RPBE ΔSCF on r²SCAN+rVV10 geometries run on bare Co(0001) surface, surface Co atom (bonded to 9 Co, and to O of the adsorbate; 0.2 Å above the adsorbate-free surface's top heavy atom) beside intact adsorbed MeSO3H, surface coverage 1.19 nm⁻² (remark: its lab check passed, but had no case like this; at best metastable, as a reacted form is lower; about the mean of a spin-split line) finished: core-level Co 2p3/2 binding-energy shift (relative to the substrate's own line) = -0.17 eV
HSE06 (partly with r²SCAN force constants) + T-matrix and Boltzmann transport run on zinc blende AlAs, tantalum atom occupying an aluminum lattice site, net charge +2 per defect, number density 1 x 10^20/cm^3, scattering by free charge carriers excluded (remark: the same calculation in r2SCAN missed its lab check on dopants that give free carriers; the defect's scattering is probably a little low; from a small supercell, whose images affect the defect strongly) finished: lattice thermal conductivity at 300 K (free paths limited by boundaries to 20 nm) = 6.10 W/(m K), lattice thermal conductivity at 300 K (free paths limited by boundaries to 100 nm) = 11.1 W/(m K), lattice thermal conductivity at 300 K (free paths limited by boundaries to 1000 nm) = 16.8 W/(m K)
r²SCAN+rVV10 run on (10-14) MgCl2 surface, reaction Mg* + 2 Cl* + Hdmae(g) → Mg vacancy + MgCl(dmae)(g) + HCl(g) (dmae = 2-dimethylaminoethoxide) at a top Mg atom (originally bonded to 5 Cl), periodic surface cell, 1.56 nm² in area (remark: this method missed its lab check on which materials etch) finished: overall reaction energy per atom removed = 3.35 eV
r²SCAN-D4/SMD//B3LYP-D4 run on NH3-aided attack of water that breaks the Ge–Ge bond of the Ge cluster model GeH(OH)2-GeH3 in the aqueous phase, 3 additional explicit water molecules, 1 M etchant, associative mechanism (remark: this method missed its lab check; ωB97M-V's barriers for Ge and SiGe are far above those from measured etch rates) finished: Gibbs energy barrier at 25 °C (largest rise from the reactants or any minimum reached first) = 92.7 kJ/mol, log10 of the Eyring rate per bond in s⁻¹ (25 °C, 1 mol/L of etchant) = -3.4
r²SCAN run on non-crystalline In-Ga oxide of metal composition In:Ga = 1:5, O atom (bonded to 3 Ga; 2.80 Å from the defect) at interstitial H (charge -1; as H on metal; nearest metals Ga at 1.5 Å, Ga at 2.7 Å, Ga at 2.9 Å, In at 3.2 Å and Ga at 3.3 Å) (remark: not checked against measurements; a learned potential made the glass; usually not the lowest form at this charge; includes a lasting rearrangement of the glass; without the cell's charged background, about 0.2 eV higher per unit of positive charge; with the core hole its sign may differ) finished: initial-state O 1s binding-energy shift (relative to its element's mean in the defect-free film) = 0.86 eV, initial-state O 1s binding-energy shift (relative to the same atom without the defect) = 0.55 eV
r²SCAN with HSE06 band edges run on O4 Sn1 Zn2 (P4_122, tetragonal), nickel atom occupying a tin lattice site (remark: this method missed its lab check on levels) finished: zero phonon line (hole capture at charge -1) = 2.25 eV, relaxation energy (hole capture at charge -1) = 0.82 eV, mean phonon energy (hole capture at charge -1) = 51 meV, lower bound on the Huang Rhys factor (hole capture at charge -1) = 16.1, classical barrier to nonradiative capture (hole capture at charge -1) = 0.63 eV, emission width at 300 K (hole capture at charge -1) = 0.55 eV
r²SCAN run on amorphous In-Ga-Zn oxide (In:Ga:Zn = 4:1:1), O atom (bonded to 3 In and 1 Zn; 3.84 Å from the defect) at interstitial H (charge +1; as a hydroxyl; nearest metals In at 2.5 Å, Zn at 2.5 Å, In at 2.6 Å, In at 2.8 Å and In at 3.0 Å) (remark: not checked against measurements; a learned potential made the glass; without the cell's charged background, about 0.2 eV higher per unit of positive charge; with the core hole its sign may differ) finished: initial-state O 1s binding-energy shift (relative to its element's mean in the defect-free film) = -0.19 eV, initial-state O 1s binding-energy shift (relative to the same atom without the defect) = 0.07 eV
DD-PBE0 on r²SCAN geometries run on interstitial Ir atom in Si-rich hydrogenated amorphous silicon nitride (a-SiN:H) containing 13 at.% H, defect charge -1, EF at mid-gap, mean over cells (lowest-energy site in each) (remark: not checked against measurements; the glass is a bond-switching model) finished: solution energy (against a free Ir atom) = -6.57 eV